Calculated properties

amorphous As50Ge20Se30 | r²SCAN with HSE06's shift (remark: a learned potential made the glass; this method failed a lab check: Tauc gap, between like materials) | theoretical Tauc optical gap: 1.00 eV
a-Sb51Ge13Se36 | r²SCAN+rVV10 (remark: a learned potential made the glass) | density: 5.488 g/cm³ | modulus of elasticity: 26.1 GPa | average coordination number: 2.86 | bond length (mean): 2.694 angstrom | ΔE_f: -0.0430 eV per atom
amorphous 66.7SnO2–24.7In2O3–8.7Ga2O3 (mol%) | r²SCAN with HSE06's shift (remark: a learned potential made the glass) | index of refraction at 633 nm: 2.076
a-Ge20Se80 | r²SCAN with HSE06's shift (remark: a learned potential made the glass) | index of refraction at 1550 nm: 2.452
amorphous 60Ta2O5–40MgO (mol%) | r²SCAN with HSE06's shift (remark: a learned potential made the glass) | theoretical Tauc optical gap: 4.70 eV | index of refraction at 633 nm: 2.049
amorphous 56SiO2–23BaO–21GeO2 (mol%) | r²SCAN with HSE06's shift (remark: a learned potential made the glass) | theoretical Tauc optical gap: 5.64 eV | index of refraction at 633 nm: 1.624
amorphous 73.9ZrO2–17.4HfO2–8.7Y2O3 (mol%) | r2SCAN (remark: a learned potential made the glass) | total dielectric constant (electronic + ionic): 22.7
amorphous W39Ca31Zr30 | r2SCAN (remark: a learned potential made the glass) | density: 7.199 g/cm³ | average coordination number: 12.2 | bond length (mean): 3.261 angstrom | ΔE_f: 0.370 eV per atom
a-C52Si34H14 (ρ = 2.204 g/cm³) | r²SCAN+rVV10 (remark: a learned potential made the glass) | modulus of elasticity: 166 GPa | bond length (mean): 1.847 angstrom | ΔE_f: 0.287 eV per atom | pressure P: -3.5 GPa
a-Si10Ge6Te49Se35 | r²SCAN+rVV10 (remark: a learned potential made the glass) | density: 4.783 g/cm³ | modulus of elasticity: 16.2 GPa | average coordination number: 2.40 | bond length (mean): 2.543 angstrom | ΔE_f: -0.0815 eV per atom
amorphous Ge34Sb13S30Te23 | r²SCAN with HSE06's shift (remark: a learned potential made the glass; this method failed a lab check: Tauc gap, between like materials) | theoretical Tauc optical gap: 0.724 eV
amorphous 66.3ZrO2–25TiO2–8.7La2O3 (mol%) | r²SCAN with HSE06's shift (remark: a learned potential made the glass) | theoretical Tauc optical gap: 4.53 eV | index of refraction at 633 nm: 2.186